{"formula": "Cd₂HgS₃", "sg": "No. 156", "xc": "GLLB-SC", "calculated band gap [eV]": 1.3}
{"formula": "tantalum carbide (TaC)", "sg": "No. 189", "case": "on the lattice of TaN", "xc": "GGA-PBE", "calculated band gap [eV]": 0.0}